{"compound": "Lu2RuO5", "space_group": "Pnma", "method": "DFT (r2SCAN)", "maximum magnetic moment on an individual atom [Bohr magnetons]": 0.92, "saturation magnetisation μ_0M_s [T]": 0.00, "energetic preference for ferromagnetism over the lowest-lying alternative ordering [meV per magnetic atom]": -27}
{"compound": "SnIr₂O₇", "space_group": "P2₁/c", "method": "r²SCAN+rVV10", "maximum magnetic moment on an individual atom [Bohr magnetons]": 0.29, "saturation magnetisation μ_0M_s [T]": 0.00, "abs(P(EF)) [%]": 0.00, "energetic preference for ferromagnetism over the lowest-lying alternative ordering [meV per magnetic atom]": -17}